DFT results

Crystal; Space group; Case; Theory; Remark; Result; experimental value
Zr4Ru7Ge6; Im-3m; neutral vacant Zr site, 34-atom cell, from the pure elements; r2SCAN meta-GGA; -; formation energy E_f 4.60 eV; -
BaLaAu4; P6/mmm; (11-20) surface plane, 9.5 Å film; HISS; -; work function φ 3.34 eV; -
Y2FeGa6; Fm-3m; (111) surface plane, 9.9 Å film; r2SCAN meta-GGA; -; work function φ 4.27 eV; -
PdAl2; Fm-3m; -; DFT-LDA; doubtful; density of states N(E) averaged over approximately E_F ± 0.4 eV 0.347 states/eV per atom; -
SiSn; P63mc; (11-20) surface, 4.2 Å film, hydrogen-capped; r2SCAN meta-GGA; -; E_vac − E_VBM 5.59 eV; -
RbFeS2; C2/m; -; MS-B86bl; -; largest on-site spin moment 2.896 μB; RbFeS2 (C2/c): ordered moment 1.83 μB (for Fe, moment slightly tilted from chain axis)
Ni6ZnGa8; R-3; (10-11) surface plane, 11.1 Å film; N12; -; work function φ 4.20 eV; -
HfTi5N5; C2/m; Nb substituting for Hf, 1 in 4; HSE06 hybrid DFT; -; density of states N(E) averaged over approximately E_F ± 0.4 eV 0.359 states/eV per atom; -
Nb3Se4; P63/m; Lu substituting for Nb, 1 in 12; r2SCAN+SOC; doubtful: it includes the strain energy of another functional's geometry; substitution energy -1.65 eV; -
Hf2TiN; Immm; (010) surface plane, 4.1 Å film; r2SCAN+SOC; -; work function φ 3.29 eV; -
ordered Zr0.5Ti0.5O2; Cm; -; HSE06 hybrid DFT; -; "volumetric mass density 4.236 g/cm^3; nearest-neighbor distance averaged over all atoms 1.904 Å; unit-cell edge length a 12.69 Å; length of lattice vector b 3.857 Å; length of lattice vector c 6.795 Å; interaxial angle β in the conventional cell 106.8 degrees"; Zr0.5Ti0.5O2 (orthorhombic, Pbcn): density 5.06 g/cm³
CaVAs2O8; C2/m; (100) surface plane, 4.0 Å film; r2SCAN meta-GGA; -; CBM depth below vacuum 6.18 eV; -
ZrSn3S7Se; P3m1; neutral S self-interstitial, 36-atom cell, from the pure elements; r2SCAN-L; doubtful: it includes the strain energy of another functional's geometry; formation energy E_f 1.47 eV; -
Au5Ag4; I4/mmm; -; DFT-LDA; -; density of states N(E) averaged over approximately E_F ± 0.4 eV 0.282 states/eV per atom; -
Ti2SiMoC4; P3m1; B substituting for C (next to 1 Si and 3 Ti), 1 in 16; SG4; -; density of states N(E) averaged over approximately E_F ± 0.4 eV 0.416 states/eV per atom; -
ordered Sn0.5Ge0.25Si0.25; P21/m; (001) surface plane, 14.0 Å film, hydrogen-capped; GGA-PBEsol; -; E_vac − E_VBM 4.46 eV; -
AcCuTeO6; P312; -; GGA-PBEsol; -; electron effective mass 1.25 m_0; -
Ti3Al; P63/mmc; neutral Al vacancy, 24-atom cell; DFT-LDA; -; calculated ε(lowest unoccupied) − ε(highest occupied) 0.000 eV; -
TaWS3Te; -; two-dimensional (2D) nanosheet; GGA-PBEsol; -; density of states N(E) averaged over approximately E_F ± 0.4 eV 0.502 states/eV per atom; -
La8Ru3Pt2; P-1; neutral antisite Pt on the La sublattice (next to 2 Pt and 2 Ru), 26-atom cell, from the pure elements; PET-OMAD-S (machine-learned potential); -; formation energy E_f 0.01 eV; -
Y7Pt2Se2; Imm2; (010) surface, 22.6 Å film; optB88-vdW; -; density of states N(E) averaged over approximately E_F ± 0.2 eV 0.945 states/eV per atom; -
VTaC2; C2/m; -; PET-MAD-S 1.6 (machine-learned potential); -; compression modulus 232 GPa; -
Pb3Se2Te; P2/m; (110) surface plane, 3.8 Å film; HSE06 hybrid DFT; -; calculated band gap 0.81 eV; -
PdSnSe2; R-3m; (11-20) surface plane, 5.9 Å film; r2SCAN meta-GGA; -; surface energy γ 0.41 J m-2; -